CsK2V3F12 (P-1) was studied in r2SCAN+U, where its computed band gap equals 1.7 eV.
Within GW (G0W0 from r2SCAN), B3AsO6 (C2, #5) is found to have a computed least direct gap of 7.87 eV, a quasiparticle weight at valence top of 0.81, a quasiparticle weight at conduction bottom of 0.84, a computed band gap with spin-orbit coupling of 7.55 eV and a computed least direct gap with spin-orbit coupling of 7.86 eV.
Within r2SCAN, Sc4Ru2ZnSn (R-3m) is found to have a mean Bader charge (Sc) of 1.48 e, a mean Bader charge (Ru) of -1.90 e, a mean Bader charge (Zn) of -0.92 e and a mean Bader charge (Sn) of -1.22 e.
Mg2B (R3m, #160) was studied in r2SCAN (remark: metallic, and in good metals electrons carry most of the heat), where its bulk over shear modulus equals 1.60, its longitudinal sound speed equals 7.76 km/s, its transverse sound speed equals 4.53 km/s, its mean sound speed equals 5.02 km/s, its Debye temperature equals 596 K and its minimum lattice thermal conductivity equals 1.5 W/(m K).
Within r2SCAN, YAuZn4 (Cmcm) is found to have a unscreened plasma energy of free electrons of 4.98 eV, a least unscreened plasma energy over polarisations of 4.10 eV, a lowest plasmon of 13.02 eV, a plasmonic quality −ε1/ε2 at 633 nm of 0.93, a sunlight absorbed by an opaque piece of 29 % and a daylight through a 10 nm film of 29 %.
Within r2SCAN, Cu6SnWS8 (P-4m2, #115) is found to have a field gradient Vzz (Sn) of -0.22 ×10²¹ V/m², a field gradient's asymmetry (Sn) of 0.00, a field gradient Vzz (W) of 6.92 ×10²¹ V/m² and a field gradient's asymmetry (W) of 0.00.
Within r2SCAN + spin-orbit coupling, Na4SrCl6 (Cmcm, #63) is found to have a valence spin splitting of 0.00 meV, a valence spin splitting coefficient α of 0.00 eV Å, a conduction spin splitting of 0.00 meV and a conduction spin splitting coefficient α of 0.00 eV Å.
Within r2SCAN+rVV10, Fr2TlInBr6 (Fm-3m, #225) is found to have a highest NQR line (Br) of 98.5 MHz.
tetragonal tungsten bronze Ba3ZrNb4O15 was studied in r2SCAN, where its electron mass (in the ab plane) equals 3.8 m_e and its electron mass (along c) equals 0.56 m_e.
Dy3S2Cl5 (Pnma, #62) was studied in r2SCAN, where its field gradient Vzz (S) equals 1.51 ×10²¹ V/m², its field gradient's asymmetry (S) equals 0.35, its quadrupole coupling size (S) equals 2.53 MHz and its highest NQR line (S) equals 1.29 MHz.
Within r2SCAN, HfRhCu (Cmcm, #63) is found to have an interband ε2 (3 eV) of 15 and an interband ε2 (5 eV) of 8.6.
Within HSE06, AgScGeS3 (Pnma, #62) is found to have a computed least direct gap of 1.79 eV and a computed band gap with spin-orbit coupling of 1.69 eV.